Compound & Symmetry & Theory & Hyperbolic bandwidth [eV] & Mean interband ε″ (800–2500 nm) \\
\hline
Zn3Mg3Ca & P21/m & r2SCAN & 0.00 & 52 \\
ZnCuZr4 & P4/mcc & r2SCAN & 0.00 & 54 \\
RhZr4Mg & P4/mmm & r2SCAN & 0.00 & 43 \\
GaAuLa & C2/m & r2SCAN & 0.00 & 33 \\